Computed values

Compound; Functional; Remark; Result
film of AgGaS₂(110) on MgSiAs₂(110); r2SCAN+rVV10; -; "work of separation 1.51 J/m²; shortest distance across 2.20 Å; interface dipole 0.29 eV"
1L GaS/Pb(100) interface; r2SCAN+rVV10 with HSE06 band edges; this method failed a lab check: a barrier's change between two contacts, against spectra; "electron barrier 0.454 eV; hole barrier 2.82 eV"